Computed values

Sc-Au-Al compound Sc2AuAl3 in R-3m, No. 166 / r²SCAN / elastic stiffness constant C11 199 GPa / elastic stiffness constant C12 51.9 GPa / elastic stiffness constant C13 62.8 GPa / elastic stiffness constant C33 220 GPa / elastic stiffness constant C44 70.3 GPa / elastic stiffness constant C14 -1.5 GPa
calcium ruthenium gallium germanide (Ca3RuGa3Ge2) in P-62m, No. 189 / r²SCAN / elastic stiffness constant C11 100 GPa / elastic stiffness constant C12 44.1 GPa / elastic stiffness constant C13 56.0 GPa / elastic stiffness constant C33 136 GPa / elastic stiffness constant C44 56.5 GPa
Ba3CuAu3 in Imm2 / r²SCAN / elastic stiffness constant C44 16.7 GPa / elastic stiffness constant C55 14.1 GPa / elastic stiffness constant C66 21.1 GPa
La-Rh-Pd-Au compound LaRhPdAu in Pmmm, No. 47 / r²SCAN / elastic stiffness constant C11 172 GPa / elastic stiffness constant C12 100 GPa / elastic stiffness constant C13 98.7 GPa / elastic stiffness constant C22 181 GPa / elastic stiffness constant C23 102 GPa / elastic stiffness constant C33 170 GPa
Cd4Te3Se in Pmm2 / r2SCAN+rVV10 / elastic stiffness constant C44 19.7 GPa / elastic stiffness constant C55 19.7 GPa / elastic stiffness constant C66 8.1 GPa
barium yttrium silicide (BaYSi2) in Cmcm, No. 63 / r²SCAN / elastic stiffness constant C11 99.2 GPa / elastic stiffness constant C12 27.0 GPa / elastic stiffness constant C13 33.7 GPa / elastic stiffness constant C22 91.1 GPa / elastic stiffness constant C23 15.8 GPa / elastic stiffness constant C33 124 GPa
ScNiRuSn in F-43m / r²SCAN / elastic stiffness constant C11 227 GPa / elastic stiffness constant C12 121 GPa / elastic stiffness constant C44 85.8 GPa
zirconium selenide (Zr3Se4) in Cmmm, No. 65 / r²SCAN / elastic stiffness constant C11 129 GPa / elastic stiffness constant C12 28.1 GPa / elastic stiffness constant C13 92.2 GPa / elastic stiffness constant C22 231 GPa / elastic stiffness constant C23 18.3 GPa / elastic stiffness constant C33 140 GPa
titanium tantalum vanadium carbide (Ti2TaVC4) in P2/m, No. 10 / r²SCAN / elastic stiffness constant C46 16.9 GPa
magnesium vanadium oxide (Mg5VO6) in C2/m, No. 12 / r2SCAN+U / elastic stiffness constant C46 -7.2 GPa
cesium sodium vanadium fluoride (Cs2NaVF6) in C2/m, No. 12 / r2SCAN+U / elastic stiffness constant C46 -1.8 GPa
Mg-Zn-Ga compound Mg8ZnGa2 in C2/m, No. 12 / r²SCAN / elastic stiffness constant C46 -0.3 GPa
CaCuS2ScTe in Cmcm, No. 63 / r²SCAN (remark: elastically unstable) / elastic stiffness constant C44 -3.9 GPa / elastic stiffness constant C55 30.2 GPa / elastic stiffness constant C66 31.2 GPa
Ru-Cu-Zn compound RuCuZn4 in C2/m, No. 12 / r²SCAN / elastic stiffness constant C44 81.5 GPa / elastic stiffness constant C55 83.7 GPa / elastic stiffness constant C66 50.3 GPa / elastic stiffness constant C15 6.6 GPa / elastic stiffness constant C25 42.4 GPa / elastic stiffness constant C35 -38.1 GPa
calcium tin telluride (CaSn5Te6) in C2/m, No. 12 / r2SCAN+rVV10 / elastic stiffness constant C46 21.4 GPa
C9H16O5S in P2_1, No. 4 / r2SCAN+rVV10 / elastic stiffness constant C11 21.0 GPa / elastic stiffness constant C12 8.9 GPa / elastic stiffness constant C13 10.1 GPa / elastic stiffness constant C22 22.8 GPa / elastic stiffness constant C23 11.7 GPa / elastic stiffness constant C33 33.1 GPa
As3GeLa6S2 in C2/m, No. 12 / r2SCAN+rVV10 / elastic stiffness constant C11 163 GPa / elastic stiffness constant C12 27.4 GPa / elastic stiffness constant C13 30.3 GPa / elastic stiffness constant C22 125 GPa / elastic stiffness constant C23 64.5 GPa / elastic stiffness constant C33 120 GPa
AgP15 in P-1 / r2SCAN+rVV10 / elastic stiffness constant C11 50.1 GPa / elastic stiffness constant C12 34.7 GPa / elastic stiffness constant C13 10.4 GPa / elastic stiffness constant C22 137 GPa / elastic stiffness constant C23 18.0 GPa / elastic stiffness constant C33 37.2 GPa
Mn-Pt-Zn compound MnPtZn2 in Pmmn, No. 59 / r²SCAN / elastic stiffness constant C44 68.2 GPa / elastic stiffness constant C55 33.6 GPa / elastic stiffness constant C66 57.1 GPa
Cr-Mn compound CrMn3 in P4/mmm, No. 123 / r²SCAN / elastic stiffness constant C11 188 GPa / elastic stiffness constant C12 1.5 GPa / elastic stiffness constant C13 52.9 GPa / elastic stiffness constant C33 151 GPa / elastic stiffness constant C44 84.2 GPa / elastic stiffness constant C66 19.0 GPa
Al3Cu2HfIrZr2 in Amm2, No. 38 / r²SCAN / elastic stiffness constant C44 71.9 GPa / elastic stiffness constant C55 103 GPa / elastic stiffness constant C66 107 GPa
CoO16P4V3 in P1, No. 1 / r2SCAN+U / elastic stiffness constant C44 58.5 GPa / elastic stiffness constant C55 44.2 GPa / elastic stiffness constant C66 43.3 GPa / elastic stiffness constant C14 0.1 GPa / elastic stiffness constant C15 3.4 GPa / elastic stiffness constant C16 1.0 GPa
yttrium platinum arsenide (Y5Pt2As) in I4/mcm, No. 140 / r²SCAN / elastic stiffness constant C11 116 GPa / elastic stiffness constant C12 52.0 GPa / elastic stiffness constant C13 71.6 GPa / elastic stiffness constant C33 75.7 GPa / elastic stiffness constant C44 37.2 GPa / elastic stiffness constant C66 32.4 GPa
Mn10Ge3Si3 in P-62m / r²SCAN / elastic stiffness constant C11 254 GPa / elastic stiffness constant C12 119 GPa / elastic stiffness constant C13 33.3 GPa / elastic stiffness constant C33 290 GPa / elastic stiffness constant C44 63.9 GPa
RbSSe2SiTl in C2/m, No. 12 / r2SCAN+rVV10 / elastic stiffness constant C44 7.9 GPa / elastic stiffness constant C55 13.7 GPa / elastic stiffness constant C66 2.5 GPa / elastic stiffness constant C15 9.0 GPa / elastic stiffness constant C25 -0.3 GPa / elastic stiffness constant C35 -4.3 GPa
AsNa2RbS4 in I-42m, No. 121 / r2SCAN+rVV10 / elastic stiffness constant C11 54.8 GPa / elastic stiffness constant C12 20.1 GPa / elastic stiffness constant C13 15.0 GPa / elastic stiffness constant C33 30.5 GPa / elastic stiffness constant C44 9.6 GPa / elastic stiffness constant C66 4.7 GPa
B2CoO4 in C2/c, No. 15 / r2SCAN+U / elastic stiffness constant C44 153 GPa / elastic stiffness constant C55 101 GPa / elastic stiffness constant C66 77.0 GPa / elastic stiffness constant C15 -9.6 GPa / elastic stiffness constant C25 -25.8 GPa / elastic stiffness constant C35 -48.4 GPa
Y-Mg-In compound Y2Mg3In3 in Pmmm, No. 47 / r²SCAN / elastic stiffness constant C44 47.3 GPa / elastic stiffness constant C55 52.5 GPa / elastic stiffness constant C66 45.6 GPa
La-Pt-Cu compound La4Pt3Cu in Pm, No. 6 / r²SCAN / elastic stiffness constant C46 -1.0 GPa
strontium lanthanum tin oxide (SrLa2SnO) in P4/mmm, No. 123 / r2SCAN+rVV10 / elastic stiffness constant C11 133 GPa / elastic stiffness constant C12 44.3 GPa / elastic stiffness constant C13 37.2 GPa / elastic stiffness constant C33 110 GPa / elastic stiffness constant C44 38.3 GPa / elastic stiffness constant C66 31.4 GPa
La2Cr2C3 in C2/m / r²SCAN / elastic stiffness constant C44 34.0 GPa / elastic stiffness constant C55 55.0 GPa / elastic stiffness constant C66 73.1 GPa / elastic stiffness constant C15 -12.1 GPa / elastic stiffness constant C25 11.5 GPa / elastic stiffness constant C35 17.5 GPa
Sr-Pt-Ga-Sn compound Sr2Pt2GaSn3 in Cm, No. 8 / r²SCAN / elastic stiffness constant C11 71.9 GPa / elastic stiffness constant C12 40.6 GPa / elastic stiffness constant C13 28.9 GPa / elastic stiffness constant C22 129 GPa / elastic stiffness constant C23 75.4 GPa / elastic stiffness constant C33 98.4 GPa